First-principles data

WC-type TaN (11-20) surface, 5.9 Å film by DFT (PBEsol) => surface energy 3.40 J/m²
tetragonal ScInN2 (110) surface (No. 123), 11.5 Å film by DFT (PBEsol) (remark: doubtful: it includes the strain energy of another functional's geometry) => surface energy 1.09 J/m²
orthorhombic YbSi (001) surface (No. 63), 7.7 Å film by PET-OMat-S (machine-learned potential) => surface energy 1.25 J/m²
cubic RuAg2 (111) surface (No. 225), 14.4 Å film by DFT (PBEsol) (remark: doubtful: it includes the strain energy of another functional's geometry) => surface energy 0.98 J/m²
LiAuF6 (R-3), (10-10) surface, 4.3 Å film by DFT (PBE) => electron affinity (EA) 7.14 eV
Zn4GeSiO8 (I-4), neutral O vacancy (next to 1 Si), 28-atom cell, from the pure elements by DFT-LDA => E_form 5.49 eV
cubic ThB12 (No. 225) by SevenNet-0 (machine-learned potential) => heat of formation -0.30 eV per atom
trigonal Cd4S3Te (No. 156), Cl incorporated on the S sublattice (site 2 of 3), 1 in 12 by DFT (PBEsol) => ΔE_sub 0.47 eV
GeSi3O8 (Cmmm), neutral Si vacancy (site 1 of 2), 24-atom cell by DFT (PBE) => mean radial shift ⟨Δr⟩ of the defect's first neighbours (negative if inward) 0.121 angstrom, largest atomic shift in the host crystal 0.168 angstrom
trigonal H2ZnO2 (No. 164), isolated sheet, 1 layer by HSE06@PBE => calculated lowest direct band-gap energy E_dir 4.201 eV
3C-SiC (F-43m), (110) surface, 15.4 Å film, hydrogen-capped by DFT (PBEsol) => calculated lowest direct band-gap energy E_dir 1.584 eV; vs lab value: bulk SiC (cubic, F-43m): smallest direct gap = 6.0 eV (300 K)
tetragonal ZrCuInBi (100) surface (No. 129), 4.2 Å film by DFT (PBE) => DOS near EF (about ±0.2 eV) 0.539 states/eV per atom